First-principles data

[r2SCAN+U] MnNaF4 in P2_1/c, (001) surface, top layer F, then F and NaMn: direction-averaged surface stress (tensile positive) = 0.3 N/m
[r²SCAN] GaHf2Sb3 in P-4m2, (100) surface, top layer half a plane of HfSb2, then HfGaSb: direction-averaged surface stress (tensile positive) = 1.1 N/m
[r²SCAN] IrBa3O7 in P4/mbm, (101) surface, top layer BaO, then O: direction-averaged surface stress (tensile positive) = 0.5 N/m
[r²SCAN] Ca5Ge3 in I4/mcm, (112) surface, top layer half a plane of Ca, then Ca: direction-averaged surface stress (tensile positive) = 0.7 N/m